1. ordered Ta₀.₅Nb₀.₅SeTe, 2D form: PBE electronic density of states near the Fermi level (within about 0.4 eV) 0.707 states/eV per atom
2. ordered Hf₀.₅Zr₀.₅S₂ (No. 11), (010) surface plane, thickness t = 7.5 Å: HSE06 theoretical minimum vertical band gap 2.058 eV
3. tungsten disulfide (No. 194), 2D form, 1L: rVV10 energy of cleavage 0.47 J/m²
4. GeO₆SiSn (No. 1): SevenNet-0 (machine-learned potential) mean atomic volume 15.3 Å3/atom
5. tetragonal O₃PbV, N_{O} defect (1-fold site), 1 in every 18 substituted: PBE (remark: doubtful: it includes the strain energy of another functional's geometry) energy of substitution 2.73 eV
6. ordered TiCoSb₀.₂₅As₀.₇₅ (No. 215), Nb_{Ti} defect (site 1 of 2), 1 in every 8 substituted: optB86b-vdW (remark: doubtful: it includes the strain energy of another functional's geometry) energy of substitution 1.41 eV
7. cubic indium arsenide (No. 216), (110) surface plane, thickness t = 8.8 Å: RPBE ionisation energy 4.83 eV [measured: ionisation energy = 5.31 eV (single crystal, (110) face, 2.5e+15 carriers per cm³, 300 K, photoelectric emission)]
8. ordered Sn₀.₂₅Si₀.₂₅Ge₀.₅ (No. 156): MACE-MPA-0 (machine-learned potential) E_f 0.08 eV per atom